First-principles data

Compound	Symmetry	Theory	Alloy formation enthalpy from the I4/mcm parent compounds Ta₂Co and Ta₂Ni [meV per atom]
Ta₄CoNi	I422, tetragonal	EAM (force field)	0.620